Computed values

Task: estimate the ωB97X-D3(BJ) result for gaseous WHF3⁺ (doublet, cation of: trifluorohydridotungsten).
Answer: zero-point energy E_ZP 0.378 eV, lowest vibrational frequency in the harmonic approximation 88 cm-1 and highest harmonic frequency 2192 cm-1

Q: What does r2SCAN give for Au on Al's site in wurtzite AlN (space group P63mc) (in its lowest form at each charge) (remark: not checked against measurements)?
A: The charge-state -2 relaxation volume, Fermi level pinned to the valence band edge is 11.6 Å3, the defect relaxation volume in charge state -2 at E_F = E_CBM is -1.9 Å3, the strain derivative of the defect formation energy, dE_f/dε, for biaxial tension in the (001) plane, q = -2, E_F at the VBM is -406 meV/% and the dE_f/dε (uniaxial stress ∥ [100], tensile ε > 0, q = -2, E_F = E_VBM) is -145 meV/%.

Task: estimate the r2SCAN on r2SCAN+rVV10 geometries result for Nb-substituted 2H-WS2 (P63/mmc, 2% of W replaced, N_Nb = 3.7×10²⁰ cm⁻³) (layered bulk, neutral dopants in a periodic supercell, undoped r2SCAN+rVV10 lattice parameters, without SOC) (remark: the same calculation in HSE06 missed its lab check).
Answer: rigid-band c-axis hole optical mass of the dopant-free host at the same carrier concentration 0.788 mₑ and optical effective mass perpendicular to the c axis of the undoped host in the rigid-band approximation at the same hole concentration 0.679 mₑ

Task: estimate the RPBE//r2SCAN+rVV10 result for the reaction Mg(PMe3)* + PMe3(g) → Mg(PMe3)2* at a top Mg atom (originally bonded to 5 Cl) on MgCl2 (10-14) (1.56 nm² surface cell) (remark: not checked against measurements; a state may be metastable).
Answer: ΔE of ligand uptake 0.69 eV

Task: estimate the r2SCAN+rVV10 result for the polar Pca2₁ phase of HfO2 with 6.25 cat.% La and 6.25 cat.% Ta ((001) growth plane, 0% biaxial strain, disorder represented by a single quasi-random Hf28La2Ta2O64 supercell).
Answer: effective number of nearest neighbors of La 6.8, average bond length of La 2.367 Å, effective number of nearest neighbors of Hf 6.7, average bond length of Hf 2.134 Å, effective number of nearest neighbors of Ta 6.5 and average bond length of Ta 2.045 Å

Q: What does RPBE give for a substitutional Ti dopant (TiNi) in Ni (space group Fm-3m, cubic) (remark: this method missed its lab check)?
A: The diagonal component of the isotropic elastic dipole tensor, P_11 = P_22 = P_33 (positive for lattice expansion) is 4.1 eV.

Q: What does r2SCAN give for an In atom (bonded to 5 O; 3.74 Å from the defect) at an O vacancy holding one H (charge -1; as H on metal; the missing O was bonded to 4 In; nearest metals In at 1.9 Å, In at 2.0 Å, In at 2.3 Å, In at 2.3 Å and Ga at 3.5 Å) in non-crystalline In–Ga–Zn oxide with [In]:[Ga]:[Zn] = 3:1:2 (remark: such values missed their lab check, which had only other elements; a learned potential made the glass; metals trap two of the electrons, and in HSE06 such forms are almost never as stable as charge +1)?
A: The indium-115 quadrupolar coupling C_Q is 111 MHz and the quadrupolar asymmetry parameter η_Q is 0.82.

Q: What does harmonic transition-state theory on rev-vdW-DF2 give for the reaction Sc(N(CH3)2)3* + H* → Sc(N(CH3)2)2* + HN(CH3)2* on Al/Sc-terminated Al3Sc(111) (remark: this method missed its lab check on barriers; the saddle is only one stage's, and another may be higher; DFT didn't follow the whole path)?
A: The 200 °C forward rate constant per site at unit coverages, log10(k/s⁻¹) is 3.2, the 300 °C forward rate constant per site at unit coverages, log10(k/s⁻¹) is 5.1, the 400 °C forward rate constant per site at unit coverages, log10(k/s⁻¹) is 6.4 and the log₁₀(k_−1/s⁻¹), reverse step, per site with θ = 1 for each reacting adsorbate, T = 300 °C is 8.1.